As measured, HgTe (F-43m) has an ionisation energy of 5.5 eV (photoelectric threshold). With r2SCAN, we obtain for the (110) HgTe surface (space group F-43m) (9.2 Å film) an ionization energy of 5.14 eV.
With PBEsol+U, we obtain for the (100) SnTiSrBaO6 surface (space group I-4) (11.3 Å film) an ionization energy of 5.90 eV.
Experimentally, PbTe (Fm-3m) has an ionisation energy of 4.9 eV (photoemission threshold). Calculations on the (001) facet of altaite (PbTe) (19.7 Å film) with PBE yield an ionization energy of 4.67 eV.
With r2SCAN, we obtain for the (001) PbF2 surface (space group P41212) (10.0 Å film) an ionization energy of 6.64 eV.
Calculations on a nanosheet of CdCaBr4 (space group P2/m) (2 layers) with PBE+D3(BJ) yield an ionization energy of 7.35 eV.
Calculations on the (001) layered perovskite MnK2F4 surface (19.7 Å film) with PBEsol yield an ionization energy of 2.04 eV.
With HSE06@PBE, we obtain for the (001) SiGe surface (space group C2/c) (8.3 Å film, hydrogen-capped) an ionization energy of 5.31 eV.
Calculations on the (010) ScYO3 surface (space group P21/m) (7.5 Å film) with PBEsol yield an ionization energy of 4.88 eV.